DFT results

1L-HfSSe/1L-HfS₃ / r2SCAN+rVV10 / interlayer binding energy: 15.3 meV/Å² / interfacial distance: 3.43 Å / interfacial dipole: 0.0829 eV
Imm2 SrSi6N8(010) on P42/mnm SnO2(100), fit 2 / r2SCAN+rVV10 with HSE06 band edges / valence-band offset (film minus the substrate): 2.03 eV / conduction-band offset (film minus the substrate): 3.62 eV
1L-PtS₂/1L-GeH / HSE06 with r2SCAN's spin-orbit shift / calculated band gap of the bottom layer: 1.95 eV / calculated band gap of the top layer: 2.62 eV
rhombohedral In₆WO₁₂(112̄0)/tetragonal Cs₂HgO₂(001) interface / r2SCAN+rVV10 / work of separation W_sep: 0.863 J m-2 / minimum atom–atom distance between film and substrate: 2.10 Å / interfacial dipole: 2.82 eV
orthorhombic Nb₃B₄(001)/ferroelectric orthorhombic HfO₂(100) Schottky contact / r2SCAN+rVV10 with HSE06 band edges (remark: this method failed a lab check: a barrier's change between two metals on one substrate) / Schottky barrier Φ_n: 1.77 eV / Schottky barrier Φ_p: 4.27 eV
body-centered cubic Mo(111)/orthorhombic Sb₂S₃(100) interface / r2SCAN+rVV10 / minimum atom–atom distance between film and substrate: 2.32 Å / interfacial dipole: -1.05 eV
Cd(101̄0)/monolayer MoSe₂ junction / r2SCAN+rVV10 with HSE06 band edges (remark: this method failed a lab check: a barrier's change between two contacts, against spectra) / Schottky barrier Φ_n: 0.531 eV / Schottky barrier Φ_p: 1.27 eV
rhombohedral GeSb₂Te₄(0001) on corundum-type Mg₄Nb₂O₉(0001) / r2SCAN+rVV10 with HSE06 band edges / valence-band offset (film minus the substrate): 1.52 eV / conduction-band offset (film minus the substrate): -3.50 eV
fcc Cu(111)/zircon-type NbBO₄(110) interface / r2SCAN+rVV10 (remark: this method failed a lab check: work of separation) / work of separation W_sep: 1.04 J m-2
amorphous SiO₂/HfO₂ stack with an oxide layer whose cations are 75% sodium and 25% zirconium / r2SCAN (remark: a learned potential made the glass) / threshold voltage shift: -1.35 V / extra thickness: 1.90 Å / per-cation energy referenced to the corresponding crystalline oxide: -0.900 eV
tetragonal ZnSnP₂(110) on cubic NaCl(110), fit 2 / r2SCAN+rVV10 with HSE06 band edges / valence-band offset (film minus the substrate): 3.50 eV / conduction-band offset (film minus the substrate): -1.47 eV
cubic ZnSe₂(100)/cubic Ge(100) interface / r2SCAN+rVV10 / work of separation W_sep: 1.27 J m-2 / minimum atom–atom distance between film and substrate: 2.33 Å / interfacial dipole: 0.482 eV